Calculated properties

compound  system  functional  remark  total electron-impact ionization cross section at 50 eV [Å²]  total electron-impact ionization cross section at 70 eV [Å²]  total electron-impact ionization cross section at 100 eV [Å²]  total electron-impact ionization cross section at 200 eV [Å²]  total electron-impact ionization cross section at 500 eV [Å²]  total electron-impact ionization cross section at 1000 eV [Å²]
gaseous Ga(iPr)  name: isopropylgallium  binary-encounter-Bethe (BEB) theory on Hartree-Fock orbitals with an ωB97M-V threshold  not checked against measurements  11.5  12.0  11.5  9.06  5.41  3.35